First-principles data

vdW-DF-cx run on Ba2Bi2O7 in C2/m (remark: doubtful) finished: reciprocal of the direction-averaged inverse hole effective mass = 2.080 m_e
PBEsol run on HfFePd6 in P4/mmm, No. 123, biaxially strained by -0.8% in the (001) plane finished: a = 3.865 angstrom, lattice parameter c = 7.847 angstrom, ρ = 12.37 g/cm3, average nearest-neighbour interatomic distance = 2.723 angstrom, shortest bond length from Hf to its first coordination sphere = 2.733 angstrom, longest center-to-vertex distance in the Hf coordination polyhedron = 2.788 angstrom